Calculated properties

r2SCAN+U gives a (1 0 0) slab of orthorhombic CaMn2O4 (Pbcm, #57) (outermost layer Ca, subsurface O and Mn2O3) a moment within spheres of topmost atoms (Mn) of 3.22 μB. DFT-r2SCAN gives a (1 0 0) slab of orthorhombic HoCo2In (Pmma, #51) (outermost layer half a layer of Co, subsurface HoCoIn) (remark: 4f moments left out) a moment within spheres of topmost atoms (Co) of 2.02 μB. DFT-r2SCAN gives the (103) surface of LaFe2Ge2 (I4/mmm) (ending in Fe over Ge) a moment within spheres of topmost atoms (Fe) of 2.78 μB. DFT-r2SCAN predicts that a (0 0 1) slab of orthorhombic CrO2 (Pnma, #62) (outermost layer 2 O, subsurface Cr) has a moment within spheres of topmost atoms (Cr) of 1.66 μB.